Simulation summary

[PBE] TlSe-type InTe: formation energy from the elements = -0.39 eV per atom [measured: formation enthalpy -17.2 kcal/mol (298 K)]
[r2SCAN] monoclinic KMnSi2O6 (C2/c, monoclinic): max. atomic spin moment m_s = 3.800 μ_B
[PBEsol] orthorhombic Hf2ZrNbO8 (hafnium zirconium niobium oxide) (Pmm2, orthorhombic), +1% isotropic strain within the (001) plane: longest O–X distance (X = first-shell neighbor) = 2.592 Å, strain component in the direction normal to (001) = -0.435 %
[r²SCAN+D3(BJ)] trigonal W2MoReS8 (tungsten molybdenum rhenium sulfide) (P3m1, trigonal): N(E) within ~0.4 eV of E_F = 0.296 states/eV per atom
[PBEsol0] Sc2Cd3SnO8 (Cm), +3% uniaxial strain along [001]: calculated bandgap energy = 3.05 eV
[PBE+D3(BJ)] tetragonal NbAs2 (niobium arsenide) (I4/mmm, tetragonal): crystallographic density D_x = 8.293 g/cc, average nearest-neighbor distance = 2.750 Å, lattice parameter a = 3.391 Å, lattice parameter c = 8.454 Å, average nearest-neighbor distance at the 8-coordinate Nb site = 2.763 Å [measured: NbAs2 (monoclinic, C2/m): density 7.41 g/cm³]
[PET-OMat-S (machine-learned potential)] orthorhombic ordered TiGa0.5Al0.5 (Cmmm, orthorhombic), -0.75% isotropic strain within the (100) plane: average volume per atom = 15.8 Å³ per atom
[r2SCAN] hexagonal NbSi2, +1.5% strain applied along the [1-100] axis: N(E) within ~0.2 eV of E_F = 0.355 states/eV per atom
[HSE06@PBE] cubic CsPbBr3 (Pm-3m, cubic), +5.4% [001]/[110] shear strain: calculated min. direct gap = 1.890 eV
[r2SCAN] β-pyrochlore CsOs2O6, -1.5% isotropic strain within the (001) plane: average volume per atom = 14.4 Å³ per atom
[vdW-DF-C09] trigonal MgGeN2 (P3m1, trigonal): lowest zone-center optical phonon frequency (negative if imaginary) = 150.1 1/cm
[SevenNet-l3i5 (machine-learned potential)] orthorhombic ordered Hf0.5Zr0.5GeO4 (C222, orthorhombic) (remark: without LO-TO splitting): highest Γ-point phonon frequency = 826 1/cm